Computed values

Q: What does r2SCAN meta-GGA give for a dilute Au solute in Ti4MoC5 (space group R-3m)?
A: The heat of solution of Au is 3.27 eV, the heat of solution of Au at saturation is 3.34 eV and the change of volume by one atom of Au is 17.8 Å³.

Q: What does r2SCAN meta-GGA give for dilute-limit Au incorporation in Mo2C (space group P-31m)?
A: The heat of solution of Au is 2.57 eV, the heat of solution of Au at saturation is 2.57 eV and the change of volume by one atom of Au is 3.5 Å³.

Q: What does r2SCAN meta-GGA give for dilute-limit Au incorporation in HfTa5C6 (space group C2/m)?
A: The heat of solution of Au is 4.78 eV, the heat of solution of Au at saturation is 4.84 eV and the change of volume by one atom of Au is 16.4 Å³.

Q: What does r2SCAN meta-GGA give for dilute-limit Au incorporation in Zr2Mo2C3 (space group C2/m)?
A: The heat of solution of Au is 2.71 eV, the heat of solution of Au at saturation is 2.88 eV and the change of volume by one atom of Au is 3.6 Å³.

Task: estimate the r2SCAN meta-GGA result for dilute-limit Au incorporation in TiNb2 (space group C2/m).
Answer: heat of solution of Au -1.24 eV, heat of solution of Au at saturation 0.31 eV and change of volume by one atom of Au -3.5 Å³

Task: estimate the r2SCAN meta-GGA result for a dilute Au solute in V8GaC4 (space group C2/m).
Answer: heat of solution of Au -0.49 eV, heat of solution of Au at saturation -0.40 eV and change of volume by one atom of Au 1.3 Å³

Q: What does r2SCAN meta-GGA give for a dilute Au solute in TaNb8 (space group I4/mmm)?
A: The heat of solution of Au is -0.79 eV, the heat of solution of Au at saturation is 0.10 eV and the change of volume by one atom of Au is -2.3 Å³.